Simulation summary

We ran SevenNet-l3i5 (machine-learned potential) on rhombohedral AlLa₃O₆ (R32) and found that its shear modulus (Hill average) is 42.52 GPa, its Young's modulus (Hill average) is 113.2 GPa, its elastic constant C11 is 192.4 GPa, its elastic constant C12 is 113.6 GPa, its elastic constant C13 is 71.49 GPa and its elastic constant C33 is 140.5 GPa.

We ran PET-OMat-S (machine-learned potential) on monoclinic GeHfSi₃Ti (C2) and found that its shear modulus (Hill average) is 88.83 GPa and its Young's modulus (Hill average) is 216.5 GPa.

When In5PSb4 (R3m) is calculated with PET-OMAD-S (machine-learned potential), the shear modulus (Hill average) is 20.35 GPa, the Young's modulus (Hill average) is 52.90 GPa, the elastic constant C11 is 74.44 GPa, the elastic constant C12 is 28.58 GPa, the elastic constant C13 is 27.11 GPa and the elastic constant C33 is 82.51 GPa.

We ran SevenNet-0+D3(BJ) (machine-learned potential) on monoclinic N₄OSSi₄ (Cm) and found that its shear modulus (Hill average) is 74.83 GPa, its Young's modulus (Hill average) is 185.2 GPa, its Poisson's ratio (Hill average) is 0.238, its longitudinal speed of sound in a polycrystal is 8.672 km/s, its transverse speed of sound in a polycrystal is 5.087 km/s and its elastic Debye temperature is 724.8 K.